| compound | symmetry | case | functional | remark | result |
|---|---|---|---|---|---|
| aluminum-doped SiGe (F-43m) with a dopant concentration of 8.7×10²⁰ atoms/cm³ (3.7% of the silicon replaced) | - | non-SOC calculation, ordered alloy host at its undoped r2SCAN lattice constants, periodic neutral impurity array | TASK on r2SCAN geometries | not checked against measurements | number of free holes per dopant 1 |
| H* + BCl* → B* + HCl* on Rh(211) | - | - | r2SCAN+rVV10//rev-vdW-DF2 | the same calculation in rev-vdW-DF2 missed its lab check; freeing the products takes more than this barrier; probably too high; only an estimate, as no saddle converged; the slab's lower magnetic state isn't used; a reactant or product has no intact minimum | activation barrier from the separately adsorbed reactants 1.23 eV |
| sinoite (disilicon dinitride oxide) | - | H<sub>i</sub>–B<sub>Si</sub>, ground-state structure at each charge state q | DD-r2SCAN | not checked against measurements | relaxation volume (charge +1, Fermi level at the valence band top) -12.0 Å³; relaxation volume (charge +1, Fermi level at the conduction band bottom) -1.8 Å³ |
| TaH<sub>2</sub> (tantalum dihydride) | Fm-3m | at the r2SCAN equilibrium geometry | LAK | - | ballistic conductance per area (across the (001) plane) 1.07 ×10¹⁵ S/m²; ballistic conductance per area (across the (110) plane) 1.03 ×10¹⁵ S/m²; ballistic conductance per area (across the (111) plane) 1.04 ×10¹⁵ S/m² |